Relaxed structures from a DFT study of the reaction O-H* + Si(NMe2)4 → O-Si(NMe2)3* + HNMe2 (first ligand exchange) on hydroxylated α-Al2O3(0001), with 15.3 bridging OH per nm²

They can include metastable forms, forms that only their symmetry keeps from distorting, and reference structures, such as a clean host or a free molecule. Many lattices were held, and may come from another functional. Learned potentials proposed many of the starting structures, and made any amorphous part.

A slab (49 Al, 6 C, 38 H, 3 N, 84 O and 1 Si atoms), relaxed in r2SCAN+rVV10 with the first 35 atoms held:
181
Lattice="12.5758 0 0 -6.2879 10.891 0 0 0 27.5" pbc="T T F"
Al 0.001 0 6
Al 8.085 1.556 6
Al 3.594 3.112 6
Al -0.897 4.668 6
Al 7.187 6.224 6
Al 2.696 7.78 6
Al -1.796 9.335 6
O 11.002 0.59 6.137
O 1.299 1.069 6.137
O 3.871 1.453 6.137
O 6.511 2.146 6.137
O 9.383 2.625 6.137
O -0.621 3.009 6.137
O 2.019 3.702 6.137
O 4.892 4.181 6.137
O 7.464 4.565 6.137
O -2.472 5.258 6.137
O 0.401 5.737 6.137
O 2.972 6.121 6.137
O 5.612 6.814 6.137
O -4.091 7.293 6.137
O -1.519 7.677 6.137
O 1.121 8.369 6.137
O 3.994 8.848 6.137
O 6.565 9.233 6.137
O -3.37 9.925 6.137
O -0.498 10.404 6.137
O 2.074 10.788 6.137
Al 5.39 1.038 7.002
Al 0.899 2.594 7.002
Al 8.984 4.149 7.002
Al 4.492 5.705 7.002
Al 0.001 7.261 7.002
Al -4.49 8.817 7.002
Al 3.594 10.373 7.002
Al 2.697 0.518 7.277
Al 10.78 2.075 7.277
Al 6.289 3.631 7.279
Al 1.798 5.189 7.282
Al -2.694 6.742 7.278
Al 5.389 8.299 7.282
Al 0.899 9.854 7.279
O 4.277 0.065 8.277
O 6.789 0.559 8.276
O 9.6 0.933 8.276
O -0.214 1.623 8.277
O 2.298 2.114 8.273
O 5.108 2.487 8.275
O 7.87 3.179 8.278
O 10.381 3.672 8.272
O 0.619 4.046 8.278
O 3.375 4.738 8.288
O 5.888 5.226 8.274
O 8.7 5.6 8.276
O -1.109 6.287 8.278
O 1.403 6.783 8.284
O 4.2 7.15 8.292
O 6.968 7.847 8.278
O -3.095 8.338 8.273
O -0.278 8.709 8.279
O 2.476 9.403 8.28
O 4.991 9.895 8.275
O -4.773 10.267 8.276
Al 0.002 0 9.149
Al 3.597 3.107 9.146
Al -0.896 4.664 9.143
Al 7.183 6.222 9.145
Al 8.088 1.555 9.15
Al 2.692 7.788 9.169
Al -1.795 9.331 9.15
Al 5.394 1.032 9.606
Al 0.899 2.592 9.604
Al 8.981 4.151 9.603
Al 4.478 5.706 9.617
Al 0.002 7.263 9.609
Al -4.492 8.821 9.604
Al 3.592 10.374 9.608
O -0.624 3.237 10.443
O -1.532 7.893 10.443
O 8.362 0.124 10.457
O 11.19 0.482 10.463
O 1.116 0.964 10.461
O 3.876 1.671 10.456
O 6.7 2.035 10.459
O 9.198 2.523 10.46
O 2.212 3.575 10.457
O 4.711 4.072 10.459
O 7.465 4.792 10.458
O -2.284 5.147 10.458
O 0.23 5.647 10.482
O 2.95 6.335 10.523
O 5.793 6.701 10.462
O 8.293 7.189 10.454
O 1.313 8.239 10.486
O 3.804 8.743 10.454
O 6.566 9.463 10.455
O -3.182 9.81 10.462
O -0.683 10.292 10.458
Al 2.704 0.51 11.381
Al 10.783 2.081 11.377
Al 6.297 3.628 11.376
Al 1.802 5.14 11.414
Al -2.704 6.742 11.366
Al 5.392 8.312 11.371
Al 0.902 9.855 11.389
Al -0.015 0.034 11.718
Al 8.068 1.575 11.719
Al 3.587 3.11 11.707
Al -0.908 4.689 11.702
Al 7.159 6.25 11.71
Al -1.803 9.351 11.721
Al 2.669 7.782 11.76
O 0.626 4.225 12.536
H -0.597 6.888 12.523
O 4.247 7.363 12.54
O -0.259 8.889 12.52
O 6.934 0.453 12.586
H 4.84 0.58 12.647
O 9.614 1.108 12.559
O -0.416 1.561 12.617
O 2.458 1.992 12.605
H 0.333 2.186 12.635
O 5.127 2.652 12.559
O 7.67 3.103 12.62
O -2.039 3.569 12.596
H 8.428 3.714 12.64
O 3.187 4.63 12.607
O 6.049 5.108 12.606
H 3.928 5.258 12.574
O 8.703 5.777 12.565
O -1.31 6.23 12.601
O 6.774 7.777 12.614
O -2.943 8.223 12.595
H 7.531 8.389 12.627
O 2.289 9.336 12.611
O 5.152 9.796 12.607
H 3.045 9.95 12.623
O -4.764 10.437 12.562
O -2.216 10.872 12.621
O 1.662 6.701 12.899
H 7.263 0.132 13.429
H 2.869 1.698 13.423
H -1.632 3.273 13.416
H 6.478 4.804 13.411
H 4.362 7.668 13.441
H -2.561 7.966 13.438
H 0.044 8.672 13.425
H 5.566 9.491 13.42
H 9.779 1.358 13.468
H 5.29 2.918 13.464
H 0.765 4.514 13.469
H 8.83 6.102 13.458
H -4.591 10.701 13.466
H 4.441 5.879 14.282
Si 1.522 6.682 14.525
H -1.251 5.278 14.709
N 0.528 8.048 15.035
N 0.826 5.151 15.061
H -1.379 7.151 15.066
H 2.159 9.381 15.114
H 0.551 10.143 15.151
H -0.68 3.73 15.334
H 2.751 4.311 15.278
C 4.297 6.285 15.276
H 1.417 3.173 15.42
C -0.551 4.82 15.406
H -1.359 8.896 15.356
N 2.977 6.862 15.456
H 5.087 7.033 15.456
C 1.146 9.286 15.501
C -0.828 7.953 15.555
C 1.743 4.191 15.673
H 4.47 5.472 16.002
H -0.812 5.103 16.437
H -0.857 7.783 16.643
H 1.168 9.348 16.599
H 1.77 4.273 16.77
C 2.762 7.111 16.878
H 1.716 7.335 17.094
H 3.373 7.953 17.234
H 3.041 6.228 17.473

A slab (49 Al, 6 C, 38 H, 3 N, 84 O and 1 Si atoms), relaxed in r2SCAN+rVV10 with the first 35 atoms held:
181
Lattice="12.5758 0 0 -6.2879 10.891 0 0 0 27.5" pbc="T T F"
Al 0.001 0 6
Al 8.085 1.556 6
Al 3.594 3.112 6
Al -0.897 4.668 6
Al 7.187 6.224 6
Al 2.696 7.78 6
Al -1.796 9.335 6
O 11.002 0.59 6.137
O 1.299 1.069 6.137
O 3.871 1.453 6.137
O 6.511 2.146 6.137
O 9.383 2.625 6.137
O -0.621 3.009 6.137
O 2.019 3.702 6.137
O 4.892 4.181 6.137
O 7.464 4.565 6.137
O -2.472 5.258 6.137
O 0.401 5.737 6.137
O 2.972 6.121 6.137
O 5.612 6.814 6.137
O -4.091 7.293 6.137
O -1.519 7.677 6.137
O 1.121 8.369 6.137
O 3.994 8.848 6.137
O 6.565 9.233 6.137
O -3.37 9.925 6.137
O -0.498 10.404 6.137
O 2.074 10.788 6.137
Al 5.39 1.038 7.002
Al 0.899 2.594 7.002
Al 8.984 4.149 7.002
Al 4.492 5.705 7.002
Al 0.001 7.261 7.002
Al -4.49 8.817 7.002
Al 3.594 10.373 7.002
Al 2.696 0.518 7.276
Al 10.78 2.074 7.278
Al 6.289 3.63 7.278
Al 1.798 5.19 7.282
Al -2.693 6.742 7.278
Al 5.388 8.3 7.282
Al 0.901 9.854 7.28
O 4.279 0.063 8.277
O 6.789 0.561 8.276
O 9.6 0.935 8.276
O -0.213 1.623 8.277
O 2.298 2.112 8.271
O 5.107 2.488 8.276
O 7.868 3.181 8.28
O 10.379 3.672 8.273
O 0.619 4.045 8.277
O 3.375 4.737 8.288
O 5.886 5.226 8.276
O 8.698 5.6 8.276
O -1.108 6.286 8.277
O 1.406 6.782 8.287
O 4.199 7.149 8.295
O 6.968 7.848 8.275
O -3.093 8.338 8.27
O -0.275 8.708 8.279
O 2.476 9.404 8.282
O 4.991 9.896 8.275
O -4.772 10.268 8.275
Al 3.594 3.106 9.142
Al -0.896 4.664 9.142
Al 7.181 6.226 9.139
Al -1.791 9.328 9.148
Al 0.001 -0.001 9.152
Al 8.089 1.555 9.152
Al 2.692 7.792 9.181
Al 5.396 1.028 9.605
Al 0.895 2.588 9.603
Al 8.98 4.153 9.603
Al 4.478 5.71 9.615
Al 0.01 7.261 9.61
Al -4.489 8.825 9.6
Al 3.592 10.377 9.612
O -0.626 3.237 10.442
O 8.302 7.189 10.444
O -1.526 7.891 10.439
O 6.571 9.47 10.448
O 8.363 0.129 10.458
O 11.191 0.49 10.46
O 1.118 0.964 10.463
O 3.874 1.662 10.454
O 6.697 2.038 10.458
O 9.192 2.529 10.463
O 2.209 3.567 10.455
O 4.703 4.072 10.463
O 7.459 4.798 10.464
O -2.285 5.148 10.457
O 0.232 5.643 10.481
O 2.956 6.32 10.537
O 5.794 6.708 10.461
O 1.322 8.229 10.492
O 3.802 8.743 10.455
O -3.177 9.805 10.46
O -0.676 10.289 10.457
Al 2.703 0.493 11.382
Al 10.779 2.084 11.379
Al 6.288 3.633 11.364
Al 1.802 5.132 11.414
Al -2.695 6.742 11.363
Al 5.395 8.343 11.372
Al 0.917 9.848 11.39
Al -0.012 0.044 11.727
Al 8.06 1.586 11.724
Al 3.571 3.073 11.7
Al -0.905 4.688 11.701
Al 7.177 6.271 11.692
Al -1.792 9.345 11.718
Al 2.697 7.764 11.79
O 5.128 2.666 12.546
O 0.627 4.222 12.536
H -0.596 6.891 12.52
O -0.251 8.885 12.516
O 6.935 0.455 12.591
H 4.853 0.562 12.641
O 9.604 1.129 12.563
O -0.416 1.572 12.619
O 2.451 1.967 12.605
H 0.326 2.204 12.635
O 7.644 3.129 12.616
O -2.042 3.577 12.595
H 8.405 3.738 12.642
O 3.174 4.583 12.62
H 3.988 5.097 12.553
O 5.997 5.172 12.601
O 8.698 5.776 12.565
O -1.307 6.23 12.597
O 4.281 7.47 12.595
O 6.791 7.79 12.592
O -2.935 8.22 12.589
H 7.537 8.414 12.62
O 2.294 9.332 12.605
O 5.13 9.827 12.57
H 3.068 9.925 12.624
O -4.762 10.425 12.557
O -2.21 10.864 12.621
O 1.683 6.687 12.915
H 4.703 6.654 12.871
H 7.281 0.125 13.424
H 2.849 1.681 13.432
H -1.639 3.279 13.416
H 6.388 4.87 13.429
H -2.559 7.967 13.436
H 0.044 8.666 13.425
H 5.374 9.445 13.417
H 9.779 1.361 13.475
H 5.321 2.837 13.468
H 0.754 4.516 13.474
H 8.823 6.112 13.454
H -4.597 10.669 13.468
H 4.269 5.676 14.412
Si 1.501 6.689 14.539
H -1.28 5.276 14.701
N 0.796 5.147 15.049
H -1.417 7.157 15.05
N 0.491 8.051 15.026
H 5.009 7.11 15.15
H 2.13 9.372 15.116
H 0.525 10.147 15.12
H 2.717 4.294 15.279
C 4.249 6.328 15.282
H -1.397 8.908 15.316
H -0.714 3.738 15.357
C -0.58 4.829 15.406
H 1.369 3.181 15.487
N 2.922 6.864 15.503
C -0.871 7.966 15.532
C 1.11 9.291 15.488
C 1.713 4.203 15.691
H 4.548 5.708 16.143
H -0.839 5.134 16.431
H -0.912 7.811 16.622
H 1.116 9.364 16.586
H 1.759 4.333 16.782
C 2.713 7.15 16.913
H 1.66 7.346 17.129
H 3.294 8.024 17.244
H 3.022 6.297 17.537
